Simulation summary

compound  symmetry  case  functional  theoretical VBM–CBM gap [eV]
silicon ditelluride  Ibam  (001) biaxial strain, ε = +0.75%  rVV10  0.0